{"formula": "β-Ga₂O₃", "case": "Te_O, charge +1, spin 1/2, on the O site with 3 Ga at a mean 1.91 Å, about Cs symmetry, nucleus: Te with 4 Ga at 2.51 to 3.11 Å and 2 O at 2.74 Å, part of the defect and with the most spin", "xc": "DD-PBE0 on HSE06 geometries", "remark": "this charge is never the stable one", "N↑ − N↓ in the atom's Voronoi cell [electrons]": 0.562}
{"formula": "4H-SiC", "sg": "P6₃mc", "case": "(Fᵢ–Cl_C) defect complex, 4H polytype, charge -1, spin 1/2, on the hexagonal site of C, about C1 symmetry, nucleus: Si with 3 C at 1.83 to 1.84 Å, 1 Cl at 2.53 Å and 2 Si at 2.64 Å, with the most spin", "xc": "r2SCAN on HSE06 geometries", "N↑ − N↓ in the atom's Voronoi cell [electrons]": 0.314}
{"formula": "zinc-blende InP", "case": "(Hᵢ–B_In) defect complex, charge 0, spin 1/2, about C3v symmetry, nucleus: In with 4 P at 2.54 to 2.55 Å, 2.54 Å from the atom with the most spin, mean of 3 alike", "xc": "PBEsol on HSE06 geometries", "remark": "this charge is never the stable one", "N↑ − N↓ in the atom's Voronoi cell [electrons]": 0.010}
{"formula": "MgO", "sg": "Fm-3m", "case": "Au on Mg's site, charge +2, spin 1/2, about D4h symmetry, nucleus: Au with 6 O at 2.02 to 2.21 Å, part of the defect and with the most spin", "xc": "r2SCAN on HSE06 geometries", "N↑ − N↓ in the atom's Voronoi cell [electrons]": 0.381}
{"formula": "HfO₂", "sg": "Pca2₁", "case": "(Oᵢ–Si_Hf) defect complex, charge +1, spin 1/2, about C1 symmetry, nucleus: Si with 6 O at 1.72 to 1.89 Å, part of the defect, 1.81 Å from the atom with the most spin", "xc": "DD-PBE0 on HSE06 geometries", "remark": "the electron may be partly the host's own", "N↑ − N↓ in the atom's Voronoi cell [electrons]": -0.005}
{"formula": "rutile TiO₂", "sg": "P4₂/mnm", "case": "Fe_Ti, charge -1, spin 5/2, about D2h symmetry, nucleus: Fe with 6 O at 2.00 to 2.02 Å, part of the defect and with the most spin", "xc": "r2SCAN on HSE06 geometries", "N↑ − N↓ in the atom's Voronoi cell [electrons]": 4.148}
{"formula": "cubic Y₂O₃", "sg": "Ia-3", "case": "Sn_Y, charge 0, spin 1/2, on the Y site with 6 O at a mean 2.28 Å, about S6 symmetry, nucleus: Y with 6 O at 2.25 to 2.33 Å, 3.51 Å from the atom with the most spin, mean of 6 alike", "xc": "r2SCAN on HSE06 geometries", "remark": "this charge is never the stable one", "N↑ − N↓ in the atom's Voronoi cell [electrons]": 0.008}
{"formula": "monoclinic ZrO₂", "sg": "P2₁/c", "case": "(V_O–Sc_Zr) defect complex, charge 0, spin 1/2, on the O site with 3 Zr at a mean 2.09 Å, about C1 symmetry, nucleus: Sc with 6 O at 2.06 to 2.22 Å, part of the defect, 4.16 Å from the atom with the most spin", "xc": "r2SCAN on HSE06 geometries", "N↑ − N↓ in the atom's Voronoi cell [electrons]": 0.125}
{"formula": "Si-I", "case": "(Oᵢ–Se_Si) defect complex, charge +1, spin 1/2, about Cs symmetry, nucleus: Si with 3 Si at 2.33 to 2.35 Å and 1 Se at 2.59 Å, with the most spin, mean of 2 alike", "xc": "r2SCAN on HSE06 geometries", "remark": "probably depends on the cell's size", "N↑ − N↓ in the atom's Voronoi cell [electrons]": 0.162}
{"formula": "rutile SnO₂", "sg": "P4₂/mnm", "case": "Pt_Sn, charge +1, spin 1/2, about D2h symmetry, nucleus: Sn with 6 O at 2.06 to 2.08 Å, 3.2 Å from the atom with the most spin, mean of 2 alike", "xc": "DD-PBE0 on HSE06 geometries", "N↑ − N↓ in the atom's Voronoi cell [electrons]": -0.001}
{"formula": "HfZrO4", "sg": "Pc", "case": "Si on Hf's site next to a vacancy of O, polar orthorhombic phase, Hf and Zr in alternate (001) planes, charge +1, spin 1/2, on the O site with 2 Hf and 2 Zr at a mean 2.19 Å, about C1 symmetry, nucleus: Hf with 6 O at 2.02 to 2.28 Å, with the most spin", "xc": "DD-PBE0 on HSE06 geometries", "remark": "this charge is never the stable one", "N↑ − N↓ in the atom's Voronoi cell [electrons]": 0.270}
{"formula": "HfSiO₄", "sg": "I4₁/amd", "case": "(Hᵢ–Al_Si) defect complex, charge -1, spin 1/2, about C1 symmetry, nucleus: Hf with 8 O at 2.11 to 2.27 Å, 4.17 Å from the atom with the most spin", "xc": "r2SCAN on HSE06 geometries", "remark": "this charge is never the stable one", "N↑ − N↓ in the atom's Voronoi cell [electrons]": 0.007}
{"formula": "alpha-Al2O3", "sg": "R-3c", "case": "Ag on Al's site, charge 0, spin 1, about C3 symmetry, nucleus: Ag with 6 O at 2.04 to 2.13 Å, part of the defect and with the most spin", "xc": "HSE06 hybrid DFT", "N↑ − N↓ in the atom's Voronoi cell [electrons]": 0.849, "s contribution to the site's PAW-sphere spin magnetisation [electrons]": -0.010, "l = 1 component of the spin population in the atom's PAW sphere [electrons]": -0.011, "d contribution to the site's PAW-sphere spin magnetisation [electrons]": 0.887}
{"formula": "alpha-GaN", "case": "Sr_Ga, charge +1, spin 1, about Cs symmetry, nucleus: Sr with 5 N at 2.30 to 3.00 Å, part of the defect, 2.34 Å from the atom with the most spin", "xc": "PBEsol on HSE06 geometries", "N↑ − N↓ in the atom's Voronoi cell [electrons]": 0.076}
{"formula": "wurtzite AlN", "sg": "P63mc", "case": "Sc on Al's site next to interstitial N, charge 0, spin 1/2, about Cs symmetry, nucleus: Sc with 6 N at 2.03 to 2.78 Å, part of the defect, 2.08 Å from the atom with the most spin", "xc": "PBEsol on HSE06 geometries", "N↑ − N↓ in the atom's Voronoi cell [electrons]": -0.009}
{"formula": "zinc-blende Si₀.₅Ge₀.₅", "case": "Co_Si, an ordered alloy, charge 0, spin 1/2, about C3v symmetry, nucleus: Si with 4 Ge at 2.39 to 2.41 Å, 3.97 Å from the atom with the most spin, mean of 3 alike", "xc": "r2SCAN on HSE06 geometries", "remark": "may be spin-contaminated", "N↑ − N↓ in the atom's Voronoi cell [electrons]": 0.017}
{"formula": "hexagonal La2O3", "sg": "P-3m1", "case": "Sr on La's site next to interstitial H, charge -1, spin 1/2, about Cs symmetry, nucleus: La with 7 O at 2.32 to 2.81 Å, 4.76 Å from the atom with the most spin", "xc": "PBEsol on HSE06 geometries", "remark": "this charge is never the stable one", "N↑ − N↓ in the atom's Voronoi cell [electrons]": 0.006}
{"formula": "rutile GeO2", "sg": "P42/mnm", "case": "Tc on Ge's site, charge +2, spin 1/2, about D2h symmetry, nucleus: Ge with 6 O at 1.85 to 1.99 Å, 3.5 Å from the atom with the most spin, mean of 4 alike", "xc": "r2SCAN on HSE06 geometries", "N↑ − N↓ in the atom's Voronoi cell [electrons]": 0.004}
{"formula": "Ge-I", "case": "Mn_Ge, at the measured lattice, charge -2, spin 5/2, about Td symmetry, nucleus: Mn with 4 Ge at 2.45 to 2.46 Å, part of the defect and with the most spin", "xc": "PBEsol on HSE06 geometries", "N↑ − N↓ in the atom's Voronoi cell [electrons]": 4.140}
{"formula": "β-Si₃N₄", "case": "(Si_N–Al_Si) defect complex, charge +1, spin 1/2, on the N site with 3 Si at a mean 1.73 Å, about C1 symmetry, nucleus: Si with 3 N at 1.70 to 1.73 Å and 1 Si at 2.21 Å, 2.21 Å from the atom with the most spin", "xc": "DD-PBE0 on HSE06 geometries", "remark": "this charge is never the stable one", "N↑ − N↓ in the atom's Voronoi cell [electrons]": 0.032}
{"formula": "alpha-quartz SiO₂", "case": "(Kᵢ–C_O) defect complex, charge +1, spin 1, about C1 symmetry, nucleus: Si with 4 O at 1.61 to 1.62 Å, 4.32 Å from the atom with the most spin", "xc": "r2SCAN on HSE06 geometries", "N↑ − N↓ in the atom's Voronoi cell [electrons]": 0.003}
{"formula": "Si₂N₂O", "sg": "Cmc2₁", "case": "(Al_Si–Al_Si) defect complex, charge 0, spin 1, about C1 symmetry, nucleus: Si with 1 O at 1.61 Å and 3 N at 1.71 to 1.73 Å, 1.73 Å from the atom with the most spin", "xc": "HSE06 hybrid DFT", "N↑ − N↓ in the atom's Voronoi cell [electrons]": 0.003, "s contribution to the site's PAW-sphere spin magnetisation [electrons]": -0.003, "l = 1 component of the spin population in the atom's PAW sphere [electrons]": -0.008, "d contribution to the site's PAW-sphere spin magnetisation [electrons]": 0.006}